Computed values

monoclinic PbSnSi₄Ge₆ (010) in Cm, 12.2 Å thin film
functional: DFT (r2SCAN)
work function Φ: 4.87 eV

rhombohedral NiO (nickel oxide) in R3̄m
functional: RPBE
largest single-site spin moment (m_max): 1.399 Bohr magnetons
measured: ordered moment = 2 μB (rhombohedral, for Ni, neutron diffraction)

cubic SnCs₂Br₆
functional: rSCAN
heat of formation: -1.54 eV/atom

CoNi2Si6 in I4/mmm, (100) surface, 7.6 Å film
functional: DFT (PBEsol)
work function Φ: 4.96 eV

monoclinic YScAlN₃ (yttrium scandium aluminum nitride) in P2/m
functional: DFT (LDA)
cell volume per atom: 11.0 Å³/atom

tetragonal LuCoMnSi₂ (lutetium cobalt manganese silicide) in I4̄m2
functional: PET-OMat-S (machine-learned potential)
cell volume per atom: 14.8 Å³/atom

Nb3VC2 in P3m1
functional: DFT (PBE)
a-axis lattice constant: 3.092 Å
lattice constant c: 9.717 Å

FeB-type TiSi (100), 9.7 Å thin film
functional: DFT (PBEsol)
surface energy: 2.61 J/m^2

6H-SiC, nitrogen substituting for carbon (site 2 of 3), with 16.7% nitrogen
functional: DFT (PBE)
a-axis lattice constant: 3.094 Å
lattice constant c: 15.00 Å
average distance from the dopant site to its 4 nearest neighbors: 1.881 Å
ΔV_atom/V_atom: -1.258 %

GaAlNAs in Pmm2, C substituting for N, 1 in 8
functional: DFT (PBE)
remark: doubtful: the average over energy may be far from the value at the Fermi level itself, and can even change the other way
N(E) within ~0.4 eV of E_F: 0.176 states/eV per atom

orthorhombic TiSnSe₄ (titanium tin selenide) in Pmn2₁, 2D sheet, 1L nanosheet
functional: rVV10
work function Φ: 5.87 eV

trigonal ordered ZnSe₀.₅Te₀.₅ in P3m1
functional: SevenNet-0 (machine-learned potential)
minimum optical phonon frequency ω_min at the Γ point (imaginary modes negative): 44.07 cm-1

InGaZnO4 in R3m, (11-20) surface, 6.6 Å film
functional: DFT (LDA)
CBM depth below vacuum: 4.96 eV

trigonal LuYO₃ (lutetium yttrium oxide) in P3m1, (112̄0) slab, 7.2 Å thin film
functional: HSE06@PBE
computed energy band gap: 4.31 eV

orthorhombic TaWS₄ (tantalum tungsten sulfide) in Pmma, 2D sheet, 1L nanosheet
functional: PBE+D3(BJ)
cleavage energy E_cl: 0.57 J/m^2

TiSi₂ (titanium silicide), (001) thin film, thickness ~8 Å, Nb replacing the outermost Ti atoms
functional: DFT (PBEsol)
work function Φ: 4.07 eV